Calculated properties

[WC] Ca2PtPd in Fm-3m: average DOS within approximately ±0.2 eV of the Fermi level = 0.250 states/eV per atom, Fermi velocity averaged over the Fermi surface = 5.371 10⁵ m/s
[PBEsol] MgMnNi4Au2N2 in I4/mmm (remark: not the ground state): average DOS within approximately ±0.2 eV of the Fermi level = 0.561 states/eV per atom, spin polarization near EF = -6.05 %, maximum local spin moment = 2.780 Bohr magnetons
[r²SCAN] TiV2MoSe6 in R3 (remark: doubtful): average DOS within approximately ±0.2 eV of the Fermi level = 0.510 states/eV per atom, spin polarization near EF = 67.43 %, maximum local spin moment = 2.119 Bohr magnetons
[r²SCAN] AgCu2Ga in P4/mmm, in the RhCu2Ga lattice: average DOS within approximately ±0.2 eV of the Fermi level = 0.263 states/eV per atom, Fermi velocity averaged over the Fermi surface = 11.47 10⁵ m/s
[HSE12+SOC] Ti2TaGe3 in P2/m: average DOS within approximately ±0.2 eV of the Fermi level = 0.527 states/eV per atom
[PBEsol+SOC] Mo2NiGa in F-43m: average DOS within approximately ±0.2 eV of the Fermi level = 0.976 states/eV per atom
[optPBE-vdW] Cu2HgPbSe4 in I-42m: average DOS within approximately ±0.2 eV of the Fermi level = 0.372 states/eV per atom
[PBEsol] La2PtS in R-3m: average DOS within approximately ±0.2 eV of the Fermi level = 0.738 states/eV per atom, Fermi velocity averaged over the Fermi surface = 2.684 10⁵ m/s, shear modulus (VRH average) = 26.92 GPa, Young's modulus E in the Hill approximation = 72.15 GPa, single-crystal elastic constant C11 = 112.0 GPa, single-crystal elastic constant C12 = 47.39 GPa
[BLYP] TiAgB in Cmcm, +2.4% biaxial strain in the (100) plane, other dimensions held: average DOS within approximately ±0.2 eV of the Fermi level = 0.479 states/eV per atom
[HISS] ScAuCo4 in F-43m: average DOS within approximately ±0.2 eV of the Fermi level = 0.210 states/eV per atom, spin polarization near EF = -1.67 %, maximum local spin moment = 2.010 Bohr magnetons
[PBEsol] TaZrMn4 in F-43m, on the lattice of HfZrMn4: average DOS within approximately ±0.2 eV of the Fermi level = 1.245 states/eV per atom, spin polarization near EF = 26.54 %, maximum local spin moment = 0.884 Bohr magnetons
[r²SCAN+rVV10] FeAu2Cu in P4/mmm: average DOS within approximately ±0.2 eV of the Fermi level = 0.502 states/eV per atom, Fermi velocity averaged over the Fermi surface = 6.217 10⁵ m/s, spin polarization near EF = -45.99 %, maximum local spin moment = 3.252 Bohr magnetons
[rVV10] Sn2NbTe6 in C2/m: average DOS within approximately ±0.2 eV of the Fermi level = 0.593 states/eV per atom, shear modulus (VRH average) = 13.40 GPa, Young's modulus E in the Hill approximation = 35.70 GPa, VRH Poisson's ratio = 0.332
[PBEsol+SOC] La4Ti2MgZnN2 in I4/mmm: average DOS within approximately ±0.2 eV of the Fermi level = 0.952 states/eV per atom, maximum local spin moment = 0.700 Bohr magnetons, max. abs. orbital moment on a single atom = 0.024 Bohr magnetons
[HSE06] CaSc2Au3 in P4/mmm: average DOS within approximately ±0.2 eV of the Fermi level = 0.517 states/eV per atom
[r²SCAN] TiPd2 in Immm: average DOS within approximately ±0.2 eV of the Fermi level = 0.501 states/eV per atom, Fermi velocity averaged over the Fermi surface = 4.110 10⁵ m/s